DFT results

Q: What does r²SCAN give for H-decorated O vacancy near the interface of amorphous HfO2 on amorphous SiO2 (a-HfO2 side of interface 1, d = 0.3 Å) (remark: one site in one model; its depth differs with its charge; not checked against measurements)?
A: The H binding energy relative to interstitial H 4.0 Å into a-SiO2, positive if bound, EF at the CBM of a-HfO2 is 0.65 eV.